First-principles data

r2SCAN molecular dynamics gives the recoil ejection of SiCl from the surface of NH2- and NH-bearing amorphous Si3N4 in reconstructed form, with HCl added at 0.9 per nm² (outward-normal kick to SiCl (3× Si-N surface bonds, Si at −2.31 Å relative to the highest atom), 1.16 nm² cell area, 0 K, one trajectory, 31.97 eV recoil, fragment comprising the kicked atoms and ligands that remained bound to them, less any that dissociated) (remark: a learned potential made the glass) a kinetic energy of the departing fragment along the normal (at 5.5 fs) of 29.29 eV, a kinetic energy of the departing fragment along the normal (at 11.09 fs) of 24.50 eV, a kinetic energy of the departing fragment along the normal (at 16.8 fs) of 21.06 eV, a kinetic energy of the departing fragment along the normal (at 23.55 fs) of 18.57 eV, a kinetic energy of the departing fragment along the normal (at 30.45 fs) of 16.81 eV and a kinetic energy of the departing fragment along the normal (at 37.57 fs) of 15.10 eV.
r2SCAN molecular dynamics gives the recoil ejection of ZrF from the surface of fluorinated monoclinic ZrO2(-111), with 18.0 F per nm² (kick along the outward normal to the group ZrF as a whole, which has 3 Zr-O and 4 Zr-F bonds to the surface and whose Zr lies 1.80 Å below the highest atom, 1.33 nm² cell at 0 K, one trajectory after a recoil of 15.45 eV, the departing fragment being the kicked atoms with any ligands that hung on them, less any that have broken away) a kinetic energy of the departing fragment along the normal (at 98.34 fs) of 3.24 eV, a kinetic energy of the departing fragment along the normal (at 119.46 fs) of 3.12 eV, a kinetic energy of the departing fragment along the normal (at 143.12 fs) of 2.46 eV, a kinetic energy of the departing fragment along the normal (at 166.72 fs) of 2.12 eV and a kinetic energy of the departing fragment along the normal (at 194.8 fs) of 1.99 eV.
r2SCAN molecular dynamics predicts that the recoil ejection of Al2Cl6 from the surface of initially bare Al(111), then modified (added Cl: 14.5 per nm²) (kick along the outward normal to the group Al2Cl6 as a whole, which has 1 Al-Cl bond to the surface and whose Al lies 1.21 Å below the highest atom, 0.83 nm² cell at 0 K, one trajectory after a recoil of 4.544 eV, the departing fragment being the kicked atoms with any ligands that hung on them, less any that have broken away) (remark: the fragment may still share charge with the slab where its flight was stopped) has a kinetic energy of the departing fragment along the normal (at 31.23 fs) of 3.83 eV, a kinetic energy of the departing fragment along the normal (at 62.4 fs) of 2.90 eV, a kinetic energy of the departing fragment along the normal (at 101.36 fs) of 2.06 eV, a kinetic energy of the departing fragment along the normal (at 140.32 fs) of 2.25 eV, a kinetic energy of the departing fragment along the normal (at 179.27 fs) of 1.81 eV and a kinetic energy of the departing fragment along the normal (at 222.13 fs) of 1.87 eV.
r2SCAN molecular dynamics gives the recoil ejection of Cu from the surface of (100)-oriented copper with 7.9 × 10¹⁴ chlorine atoms/cm² added to its bare surface (kick along the outward normal to the Cu atom, which has 8 Cu-Cu and 2 Cu-Cl bonds to the surface and lies 1.66 Å below the highest atom, 1.01 nm² cell at 0 K, one trajectory after a recoil of 6.237 eV, the departing fragment being the kicked atoms with any ligands that hung on them, less any that have broken away) a kinetic energy of the departing fragment along the normal (at 13.53 fs) of 5.57 eV, a kinetic energy of the departing fragment along the normal (at 24.96 fs) of 4.46 eV, a kinetic energy of the departing fragment along the normal (at 40.33 fs) of 3.72 eV, a kinetic energy of the departing fragment along the normal (at 53.88 fs) of 3.47 eV, a kinetic energy of the departing fragment along the normal (at 70.95 fs) of 3.02 eV and a kinetic energy of the departing fragment along the normal (at 89.69 fs) of 2.34 eV.
r2SCAN molecular dynamics predicts that the recoil ejection of HfF2 from the surface of hydroxylated monoclinic HfO2(-111) surface carrying 2.3 terminal and 2.3 bridging OH per nm², modified by F substitution of OH at 3.1 per nm² (17.37 eV recoil along the outward surface normal applied to HfF2 as a unit, bridging ligands included, 5 Hf-O and 1 F-Hf surface bonds, Hf 1.85 Å beneath the topmost atom, 1.31 nm² supercell, T = 0 K, single MD trajectory, fragment taken as the kicked atoms with any ligands carried along, less any that detached) (remark: may be off, as the trajectory didn't conserve energy well) has a kinetic energy of the departing fragment along the normal (at 13.3 fs) of 15.61 eV, a kinetic energy of the departing fragment along the normal (at 28.3 fs) of 12.50 eV, a kinetic energy of the departing fragment along the normal (at 43.3 fs) of 9.92 eV, a kinetic energy of the departing fragment along the normal (at 61.3 fs) of 7.00 eV, a kinetic energy of the departing fragment along the normal (at 85.3 fs) of 3.39 eV and a kinetic energy of the departing fragment along the normal (at 116.8 fs) of 2.17 eV.